Simulation summary

Ir₂SbAsSe₂ (space group No. 4), ε_[001] = -2.25%, uniaxial by r2SCAN → lowest optical phonon at the zone centre (negative if imaginary) 109.1 cm⁻¹, mean electronic relative permittivity 15.66, long-wavelength refractive index (mean over directions) 3.958
half-Heusler CuMgBi, P = 3 GPa by HSE06 → lowest optical phonon at the zone centre (negative if imaginary) 152.3 cm⁻¹
Zr₆AlO (space group No. 148) by MACE-MPA-0 (machine-learned potential) → lowest optical phonon at the zone centre (negative if imaginary) 61.57 cm⁻¹
Hf₂SnSe₆ (space group No. 164), +1.5% (0001) biaxial strain by r²SCAN+D3(BJ) → lowest optical phonon at the zone centre (negative if imaginary) 17.03 cm⁻¹